Calculated properties

With r2SCAN+rVV10, we obtain for YZrSb [I4/mmm, No. 139] a width of the energy window where the principal components of Re ε differ in sign of 0.00 eV, a C* value in CIELAB colour space of 1, a L* of 71, a color coordinate a* of 1, a color coordinate b* of 1 and a lowest of the three principal plasma energies of 2.52 eV.
With r2SCAN meta-GGA, we obtain for Ca2RhH6 [P4mm, No. 99] a crystal density of 3.33 g/cc, a signed distance to the hull of all other phases (positive above) of 63 meV/atom and a cohesive energy Ec of 3.21 eV per atom.